Computed values

When CsK3BeBi2 (R3m) is calculated with PET-OMat-S (machine-learned potential), the bulk elastic modulus is 10 GPa.
We ran PET-OMat-S (machine-learned potential) on Mg3ZnGe4As8 (P1) and found that its bulk elastic modulus is 52 GPa.
When InGa3PSb3 (P3m1) is calculated with DFT-PBEsol, the bulk elastic modulus is 52 GPa.
We ran DFT-PBEsol on Mg2NiAu4 (I4/mmm) and found that its bulk elastic modulus is 119 GPa.
We ran HISS on Ba4AsBiO (I4mm) and found that its bulk elastic modulus is 37 GPa.
We ran DFT-PBEsol on HfZrMoN2 (R3m) and found that its bulk elastic modulus is 250 GPa.
When Hf2InGa (Amm2) is calculated with DFT-PBEsol, the bulk elastic modulus is 116 GPa.
We ran BLYP on ZrFeRhGa (F-43m) and found that its bulk elastic modulus is 157 GPa.
When NaLiAgAs (F-43m) is calculated with DFT-PBEsol, the bulk elastic modulus is 52 GPa.
We ran DFT-PBEsol on K2CaCl4 (C2/m) and found that its bulk elastic modulus is 17 GPa.
We ran DFT-PBEsol on Ta2Nb2AsP3 (Cm) and found that its bulk elastic modulus is 204 GPa.
When ScAl4Sb3P2 (P1) is calculated with DFT (r2SCAN), the bulk elastic modulus is 62 GPa.
We ran MACE-MPA-0+D3(BJ) (machine-learned potential) on Bi4TeSO12 (C222) (remark: doubtful: the cell is unstable against strain in DFT) and found that its bulk elastic modulus is 130 GPa.
When SrZn2Ga (R-3m) is calculated with PET-OMAD-S (machine-learned potential), the bulk elastic modulus is 42 GPa.
We ran DFT-PBEsol on RhCu2Al4 (I4/mmm) and found that its bulk elastic modulus is 137 GPa.
When ZrInGa2 (I-4m2) is calculated with hybrid DFT (HSE06), the bulk elastic modulus is 100 GPa.
We ran DFT (r2SCAN) on Y2C3N6 (C2/m) and found that its bulk elastic modulus is 110 GPa.
When ZrSn2S2Se4 (C2/m) is calculated with rev-vdW-DF2, the bulk elastic modulus is 32 GPa.
When WTa5C6 (C222) is calculated with PET-OMat-S (machine-learned potential), the bulk elastic modulus is 224 GPa.
When HfH2SeS (C2/m) is calculated with SevenNet-0+D3(BJ) (machine-learned potential), the bulk elastic modulus is 35 GPa.
We ran DFT-PBEsol on AgScMnCl6 (P312) and found that its bulk elastic modulus is 38 GPa.
When HgZn7S6Se2 (P3m1) is calculated with PET-OMAD-S (machine-learned potential), the bulk elastic modulus is 70 GPa.
When GaAl3P3Sb (Amm2) is calculated with HISS, the bulk elastic modulus is 83 GPa.
We ran PET-OMat-S+D3(BJ) (machine-learned potential) on Al4Sb3As (P-43m) and found that its bulk elastic modulus is 58 GPa.
When Cu2HgSnSeTe3 (Cm) is calculated with DFT (r2SCAN), the bulk elastic modulus is 51 GPa.
We ran DFT-PBEsol on Lu2CoNi3 (R-3m) and found that its bulk elastic modulus is 149 GPa.
We ran SevenNet-0 (machine-learned potential) on Be2ZnCd3Te6 (P1) and found that its bulk elastic modulus is 40 GPa.
When Rb3GaF6 (P-1) is calculated with DFT-PBEsol, the bulk elastic modulus is 36 GPa.
When Ti3S5O (P31m) is calculated with rVV10, the bulk elastic modulus is 41 GPa.
When Ru4Hf3Si (Im-3m) is calculated with PET-OMAD-S (machine-learned potential), the bulk elastic modulus is 214 GPa.
We ran MACE-MPA-0 (machine-learned potential) on ScY2P (R-3m) and found that its bulk elastic modulus is 50 GPa.
When SnGe2O6 (P-31m) is calculated with DFT (LDA), the bulk elastic modulus is 215 GPa.